Simulation summary

Q: What does WC give for CaPbHgO2Cl2 [Cm]?
A: The E_f is -1.69 eV atom⁻¹.

Task: estimate the r²SCAN result for Ir2Mo3 [P4/mmm].
Answer: E_f -0.20 eV atom⁻¹

Task: estimate the PBEsol result for Mn3Nb2V [I4/mmm].
Answer: E_f -0.18 eV atom⁻¹

Task: estimate the PET-MAD-S 1.6 (machine-learned potential) result for ZrTeSe [P1] (P1 ordering, 54% unlike pairs).
Answer: E_f -1.18 eV atom⁻¹

Task: estimate the PET-OMat-S (machine-learned potential) result for B3NAs2 [P3m1].
Answer: E_f 0.17 eV atom⁻¹

Task: estimate the SCAN result for rock salt zinc telluride.
Answer: E_f -0.15 eV atom⁻¹
In the lab, ZnTe (F-43m) shows a formation enthalpy of -119.3 kJ/mol (298 K).

Task: estimate the r²SCAN result for Ag2CdSiS3Te [Pc].
Answer: E_f -0.47 eV atom⁻¹

Task: estimate the AM05 result for V2La3N6 [I4/mmm] (remark: doubtful: it includes the strain energy of another functional's geometry).
Answer: E_f -1.57 eV atom⁻¹

Q: What does optB88-vdW give for PdGe4 [P3_121] (remark: doubtful: it includes the strain energy of another functional's geometry)?
A: The E_f is 0.01 eV atom⁻¹.

Q: What does rev-vdW-DF2 give for ordered Hf0.5Zr0.5VS2Se2 [C2/m]?
A: The E_f is -1.09 eV atom⁻¹.

Q: What does PET-OMat-S (machine-learned potential) give for CeFe3B2 [P6/mmm]?
A: The E_f is -0.38 eV atom⁻¹.

Task: estimate the r²SCAN result for SnIr2Mn [Fm-3m].
Answer: E_f -0.33 eV atom⁻¹

Task: estimate the PBEsol result for TlAsP2O6 [P21].
Answer: E_f -1.63 eV atom⁻¹

Task: estimate the PET-OMat-S+D3(BJ) (machine-learned potential) result for GaCu2AsSe4 [I-4].
Answer: E_f -0.17 eV atom⁻¹

Q: What does r²SCAN+D3(BJ) give for InSiS3 [P-31m]?
A: The E_f is -0.80 eV atom⁻¹.

Q: What does r²SCAN+SOC give for InAg2BaSe4 [I-42m]?
A: The E_f is -0.90 eV atom⁻¹.

Task: estimate the PET-OMAD-S (machine-learned potential) result for ordered Sn1.5Ge3.5Pb [Cm].
Answer: E_f 0.14 eV atom⁻¹

Q: What does MACE-MPA-0 (machine-learned potential) give for OsRbCsO4 [I-4]?
A: The E_f is -1.53 eV atom⁻¹.

Q: What does r²SCAN give for GaBiO2S [P4mm]?
A: The E_f is -1.37 eV atom⁻¹.

Q: What does MACE-MPA-0 (machine-learned potential) give for Mg4PdZn2 [R-3m]?
A: The E_f is -0.25 eV atom⁻¹.

Task: estimate the r²SCAN+rVV10 result for Nb2SnTe6 [C2/m].
Answer: E_f -0.40 eV atom⁻¹

Task: estimate the PBEsol result for AuCo2Lu2YMg3 [Amm2].
Answer: E_f -0.27 eV atom⁻¹

Task: estimate the LDA result for AlNi12P3 [P4/mmm] (remark: doubtful: it includes the strain energy of another functional's geometry).
Answer: E_f -0.41 eV atom⁻¹

Q: What does SCAN give for HfVCN [R3m] (remark: doubtful: it includes the strain energy of another functional's geometry)?
A: The E_f is -1.17 eV atom⁻¹.